DFT results

| Compound | Case | Theory | Remark | Result |
|---|---|---|---|---|
| H substituting for one Ru atom at a depth of 4.3 Å in Al-terminated RuAl(100) | H sits at the side of the vacancy, whose formation is included | RPBE on rescaled rev-vdW-DF2 geometries | the same calculation in rev-vdW-DF2 missed its lab check on pure metals | substitution energy (H taken from gaseous ½ H2, Ru returned to solid Ru) 1.49 eV |
| substitutional H at a top-layer Al site of the Al/Ni-terminated NiAl(110) surface | H sits at the side of the vacancy, whose formation is included | BEEF-vdW on rescaled rev-vdW-DF2 geometries | the same calculation in rev-vdW-DF2 missed its lab check on pure metals | substitution energy (H taken from gaseous ½ H2, Al returned to solid Al) 1.89 eV; energy of the impurity at this site relative to the same kind of site 4.2 Å deep (negative means more stable here) -0.87 eV |
| Ag substituting for one Ir atom at a depth of 3.5 Å in Si-terminated IrSi(011) | b < a < c setting | RPBE on rescaled rev-vdW-DF2 geometries | the same calculation in rev-vdW-DF2 missed its lab check on pure metals | E$_{sub}$ (Ag replacing Ir, solid Ag and Ir as references) 1.44 eV |
| Ti substituting for one Ni atom at a depth of 0.7 Å in Si-terminated NiSi$_{2}$(111) | - | rev-vdW-DF2 | this method missed its lab check on pure metals | E$_{sub}$ (Ti from Ti(s), Ni to FM Ni(s)) 1.03 eV |
| Ge-doped ferromagnetic Co(0001) (one Co site substituted, 1.9 Å below the surface) | - | BEEF-vdW on rescaled rev-vdW-DF2 geometries | the same calculation in rev-vdW-DF2 missed its lab check on pure metals | E$_{sub}$ (Ge from Ge(s), Co to FM Co(s)) 0.05 eV; energy of the impurity at this site relative to the same kind of site 4.0 Å deep (negative means more stable here) 0.20 eV |
| Ta substituting for one Mo atom at a depth of 4.1 Å in Si-terminated Mo$_{3}$Si(110) | - | BEEF-vdW on rescaled rev-vdW-DF2 geometries | the same calculation in rev-vdW-DF2 missed its lab check on pure metals | E$_{sub}$ (Ta replacing Mo, solid Ta and Mo as references) -0.15 eV |
| Si-terminated (112) slab of tetragonal MoSi$_{2}$ with Zr substituted at one Si site 4.4 Å below the surface | - | r2SCAN+rVV10 on rescaled rev-vdW-DF2 geometries | the same calculation in rev-vdW-DF2 missed its lab check on pure metals | E$_{sub}$ (Zr replacing Si, solid Zr and Si as references) 1.37 eV |
| Mo in place of one N atom 4.3 Å below the TiN(100) surface | Mo shifts off the site during geometry optimization | RPBE on rescaled rev-vdW-DF2 geometries | the same calculation in rev-vdW-DF2 missed its lab check on pure metals | substitution energy (Mo taken from solid Mo, N returned to gaseous NH3 minus 3/2 H2) 9.02 eV |
| single Ti_Ir defect on a site 0.7 Å under the stepped (211) surface of Ir | - | rev-vdW-DF2 | this method missed its lab check on pure metals | E$_{sub}$ (Ti replacing Ir, solid Ti and Ir as references) -2.70 eV; energy of the impurity at this site relative to the same kind of site 4.6 Å deep (negative means more stable here) -0.18 eV |
| Co/Si-terminated CoSi(100) with one Co atom 4.3 Å below the surface replaced by F | - | rev-vdW-DF2 | this method missed its lab check on pure metals; the clean slab may be magnetic | E$_{sub}$ (F from HF(g) − ½ H$_{2}$(g), Co to FM bulk Co) 3.71 eV |
| Pt in place of one Ru atom 3.0 Å below the Ru(10-10) surface | - | RPBE on rescaled rev-vdW-DF2 geometries | the same calculation in rev-vdW-DF2 missed its lab check on pure metals | E$_{sub}$ (Pt replacing Ru, solid Pt and Ru as references) 0.12 eV; energy of the impurity at this site relative to the same kind of site 4.6 Å deep (negative means more stable here) 0.19 eV |
| Zn substituting for one W atom at a depth of 1.5 Å in W(100) | - | BEEF-vdW on rescaled rev-vdW-DF2 geometries | the same calculation in rev-vdW-DF2 missed its lab check on pure metals | E$_{sub}$ (Zn replacing W, solid Zn and W as references) 1.33 eV; energy of the impurity at this site relative to the same kind of site 4.6 Å deep (negative means more stable here) -0.16 eV |
| Pd(111) with one top-layer Pd atom replaced by I | I shifts off the site during geometry optimization | rev-vdW-DF2 | this method missed its lab check on pure metals | formation energy of substitutional I on the Pd site relative to HI(g) − 1/2 H$_{2}$(g) and Pd(s) -1.53 eV; energy of the impurity at this site relative to the same kind of site 4.5 Å deep (negative means more stable here) -1.74 eV |
| In in place of one Cu atom in the top plane of the Cu(111) surface | - | RPBE on rescaled rev-vdW-DF2 geometries | the same calculation in rev-vdW-DF2 missed its lab check on pure metals | substitution energy of In for Cu (In referenced to gas-phase InH$_{3}$ minus 3/2 H$_{2}$, Cu to solid Cu) -2.31 eV; energy of the impurity at this site relative to the same kind of site 4.1 Å deep (negative means more stable here) -1.03 eV |
| Mg substituting for one Mo atom at a depth of 3.0 Å in Mo(100) | - | r2SCAN+rVV10 on rescaled rev-vdW-DF2 geometries | the same calculation in rev-vdW-DF2 missed its lab check on pure metals | E$_{sub}$ (Mg replacing Mo, solid Mg and Mo as references) 0.77 eV |
| Mo in place of one Si atom 0.3 Å below the Ni/Si-terminated NiSi(111) surface | axes b < a < c, Mo relaxes off the site | r2SCAN+rVV10 on rescaled rev-vdW-DF2 geometries | the same calculation in rev-vdW-DF2 missed its lab check on pure metals | E$_{sub}$ (Mo replacing Si, solid Mo and Si as references) 2.13 eV; energy of the impurity at this site relative to the same kind of site 4.9 Å deep (negative means more stable here) -0.66 eV |
| single Hf-for-Rh substitution 0.5 Å deep in Si-terminated RhSi(011) (MnP prototype) | b < a < c setting | r2SCAN+rVV10 on rescaled rev-vdW-DF2 geometries | the same calculation in rev-vdW-DF2 missed its lab check on pure metals | E$_{sub}$ (Hf replacing Rh, solid Hf and Rh as references) 1.19 eV; energy of the impurity at this site relative to the same kind of site 3.3 Å deep (negative means more stable here) -0.03 eV |
| I substituting for one Al atom at a depth of 1.1 Å in Al-terminated Al$_{3}$Ta(110) | I shifts off the site during geometry optimization | BEEF-vdW on rescaled rev-vdW-DF2 geometries | the same calculation in rev-vdW-DF2 missed its lab check on pure metals; metastable, as the impurity lies lower away from the site | formation energy of substitutional I on the Al site relative to HI(g) − 1/2 H$_{2}$(g) and Al(s) 1.94 eV; energy of the impurity at this site relative to the same kind of site 4.0 Å deep (negative means more stable here) -2.88 eV |
| P substituting for one Rh atom at a depth of 1.2 Å in Rh(110) | P shifts off the site during geometry optimization | BEEF-vdW on rescaled rev-vdW-DF2 geometries | the same calculation in rev-vdW-DF2 missed its lab check on pure metals | substitution energy of P for Rh (P referenced to gas-phase PH$_{3}$ minus 3/2 H$_{2}$, Rh to solid Rh) -1.60 eV; energy of the impurity at this site relative to the same kind of site 5.2 Å deep (negative means more stable here) -1.14 eV |
| Rh substituting for one Si atom at a depth of 4.5 Å in Si-terminated CoSi$_{2}$(111) | - | r2SCAN+rVV10 on rescaled rev-vdW-DF2 geometries | the same calculation in rev-vdW-DF2 missed its lab check on pure metals; the thin clean slab is slightly more stable with its upper planes slid | E$_{sub}$ (Rh replacing Si, solid Rh and Si as references) 0.37 eV; energy of the impurity at this site relative to the same kind of site 6.1 Å deep (negative means more stable here) -0.02 eV |
| one platinum atom replacing aluminum in the uppermost plane of the aluminum-terminated (001) face of theta-CuAl$_{2}$ | Pt shifts off the site during geometry optimization | r2SCAN+rVV10 on rescaled rev-vdW-DF2 geometries | the same calculation in rev-vdW-DF2 missed its lab check on pure metals | E$_{sub}$ (Pt replacing Al, solid Pt and Al as references) -1.17 eV; energy of the impurity at this site relative to the same kind of site 4.7 Å deep (negative means more stable here) -0.08 eV |
| Pt substituting for one Ta atom at a depth of 3.3 Å in Si-terminated TaSi$_{2}$(10$\bar{1}$2) | - | RPBE on rescaled rev-vdW-DF2 geometries | the same calculation in rev-vdW-DF2 missed its lab check on pure metals | E$_{sub}$ (Pt replacing Ta, solid Pt and Ta as references) 1.15 eV; energy of the impurity at this site relative to the same kind of site 4.2 Å deep (negative means more stable here) -0.45 eV |
| δ-Ni$_{2}$Si(100) slab in which one Si atom 3.5 Å below the Ni-terminated surface is replaced by O | b < a < c setting | rev-vdW-DF2 | this method missed its lab check on pure metals; the clean slab may be magnetic | E$_{f}$(O_Si) referenced to H$_{2}$O(g) − H$_{2}$(g) and solid Si 3.85 eV |
| substitutional Ir on the Pd site in amorphous Pd$_{78}$Cu$_{6}$Si$_{16}$ | averaged over sites | r2SCAN | not checked against measurements; a learned potential made the glass | ΔE$_{sub}$, reference: bulk Ir, bulk Pd 0.84 eV |
| Al/Co-terminated CoAl(110) with one Al atom 4.1 Å below the surface replaced by Ge | - | rev-vdW-DF2 | this method missed its lab check on pure metals | E$_{sub}$ (Ge replacing Al, solid Ge and Al as references) 0.82 eV |
| C in place of one Ta atom in the top plane of the Ta(110) surface | C relaxes off the site | RPBE on rescaled rev-vdW-DF2 geometries | the same calculation in rev-vdW-DF2 missed its lab check on pure metals | substitutional defect formation energy (μ_C from gaseous CH$_{4}$ minus 2 H$_{2}$, μ_Ta from bulk solid Ta) 1.64 eV; energy of the impurity at this site relative to the same kind of site 4.6 Å deep (negative means more stable here) -1.54 eV |
| chlorine replacing one silicon atom 4.6 Å beneath the C54-phase TiSi$_{2}$(131) surface terminated by silicon and titanium | lattice constants ordered a < b < c | RPBE on rescaled rev-vdW-DF2 geometries | the same calculation in rev-vdW-DF2 missed its lab check on pure metals | formation energy of substitutional Cl on the Si site relative to HCl(g) − 1/2 H$_{2}$(g) and Si(s) 2.29 eV |
| substitutional Mo on the Ta site in amorphous Cu$_{50}$Ta$_{50}$ | averaged over sites | PBEsol on r2SCAN geometries | not checked against measurements; a learned potential made the glass; only 2 sites gave a value | ΔE$_{sub}$, reference: bulk Mo, bulk Ta 0.07 eV |
| Sb in place of one Ru atom 0.2 Å below the Ru/Si-terminated CsCl-type RuSi(110) surface | Sb relaxes off the site | RPBE on rescaled rev-vdW-DF2 geometries | the same calculation in rev-vdW-DF2 missed its lab check on pure metals; metastable, as the impurity lies lower away from the site | substitution energy of Sb for Ru (Sb referenced to gas-phase SbH$_{3}$ minus 3/2 H$_{2}$, Ru to solid Ru) 0.32 eV; energy of the impurity at this site relative to the same kind of site 4.2 Å deep (negative means more stable here) -4.13 eV |
| one tantalum atom incorporated on the tungsten sublattice of tetragonal WSi$_{2}$ at 5.1 Å below the silicon-terminated (112) face | - | rev-vdW-DF2 | this method missed its lab check on pure metals | E$_{sub}$ (Ta replacing W, solid Ta and W as references) -0.08 eV |
| substitutional W at a top-layer Al site of the Al/Sc-terminated Al$_{3}$Sc(111) surface | - | BEEF-vdW on rescaled rev-vdW-DF2 geometries | the same calculation in rev-vdW-DF2 missed its lab check on pure metals | E$_{sub}$ (W replacing Al, solid W and Al as references) 2.26 eV; energy of the impurity at this site relative to the same kind of site 4.9 Å deep (negative means more stable here) 0.78 eV |
| substitutional Ag on the Ta site in amorphous TaB$_{2}$ | averaged over sites | PBEsol on r2SCAN geometries | not checked against measurements; a learned potential made the glass | ΔE$_{sub}$, reference: bulk Ag, bulk Ta 3.27 eV |